First-principles data

r2SCAN+rVV10 run on orthorhombic ordered Sn0.5Ge0.5S [Pmc21, no. 26], (3,3) superlattice finished: mass per unit volume = 4.618 g/cm³, mean nearest-neighbour (NN) spacing = 2.491 Å, lattice constant a = 11.33 Å, b-axis length = 4.451 Å, c = 10.93 Å, mean bond length at the Sn site for 3-fold coordination = 2.637 Å